Task: estimate the r²SCAN result for hydrogen interstitial close to the amorphous HfO₂/amorphous SiO₂ interface (2.5 Å from interface 2 in a-SiO₂, bonded to 1 O for q = +1 and to 1 Si for q = -1, E_F at the VBM of a-HfO₂, relative to H₂ molecules) (remark: one site in one model; includes a wider rearrangement of the stack; the H stays a proton, with its electrons on the stack's own atoms; not checked against measurements).
Answer: formation energy (charge 0) 1.64 eV

Q: What does HSE06 on r²SCAN geometries give for a Zn atom (bonded to 4 O; 3.49 Å from the defect) at interstitial H (charge -1; as a hydroxyl; nearest metals Zn at 2.4 Å, Zn at 2.5 Å, Ga at 2.5 Å, Ga at 2.8 Å and In at 3.2 Å) in amorphous In-Ga-Zn oxide (In:Ga:Zn = 1:1:4) (remark: such values missed their lab check; a learned potential made the glass; it may ionize in a larger cell; metals trap two of the electrons, and in HSE06 such forms are almost never as stable as charge +1; includes a lasting rearrangement of the glass)?
A: The quadrupole coupling C_Q of ⁶⁷Zn is 25.7 MHz.